r2SCAN run on MgCdSn2P4 in P2221 finished: density = 4.09 g/cm³, energy above competing phases = 0 meV/atom, cohesive energy = 3.15 eV/atom
r²SCAN+rVV10 run on rock-salt BaO in Fm-3m finished: density = 6.06 g/cm³, energy above competing phases = -513 meV/atom, cohesive energy = 5.37 eV/atom [experiment: density = 6.001 g/cm³ (rock salt, 296 K, X-ray density), cohesive energy = 983 kJ/mol (298 K, standard enthalpy of atomisation)]
r²SCAN+rVV10 run on NaTe in Cmcm finished: density = 3.93 g/cm³, cohesive energy = 2.60 eV/atom
r2SCAN run on orthorhombic LuNiSi2 (lutetium nickel silicide) in Cmcm finished: density = 7.81 g/cm³, energy above competing phases = -36 meV/atom, cohesive energy = 5.39 eV/atom, states at Fermi level = 0.32 per eV per atom
r²SCAN+rVV10 run on Ge23Si4 in Fd-3m finished: density = 4.95 g/cm³, energy above competing phases = 6 meV/atom, cohesive energy = 4.17 eV/atom
r²SCAN+rVV10 run on ZnSe (zinc selenide) finished: density = 5.34 g/cm³, energy above competing phases = -494 meV/atom, cohesive energy = 3.02 eV/atom [experiment: density = 5.27 g/cm³ (Irtran 4), cohesive energy = 2.58 eV per atom (heats of formation)]
r²SCAN+D4 run on monoclinic CuLi5I3Br3 in Cm finished: density = 3.56 g/cm³
r²SCAN+rVV10 run on trigonal ZnBN in P-3m1 finished: density = 4.58 g/cm³, energy above competing phases = 26 meV/atom, cohesive energy = 5.17 eV/atom, states at Fermi level = 0.06 per eV per atom
r2SCAN run on LiAlS4 in P21/c finished: density = 2.55 g/cm³, energy above competing phases = 112 meV/atom, cohesive energy = 3.70 eV/atom
r2SCAN run on tetragonal Y5PdTe4 (yttrium palladium telluride) in I4/m finished: density = 6.12 g/cm³, energy above competing phases = 25 meV/atom, cohesive energy = 4.78 eV/atom, states at Fermi level = 0.61 per eV per atom
PBEsol run on cubic VFeSb (vanadium iron antimonide) in F-43m finished: density = 8.11 g/cm³
r²SCAN+rVV10 run on orthorhombic ordered Na0.2Li0.8I in Cmc21 finished: density = 3.36 g/cm³, energy above competing phases = 25 meV/atom, cohesive energy = 2.85 eV/atom